Simulation summary

Q: What does r2SCAN meta-GGA give for ordered Mg₂Ir₂GaSi₀.₅Ge₀.₅ (I4mm)?
A: The density of states within about 0.4 eV of the Fermi level is 0.255 states/eV per atom.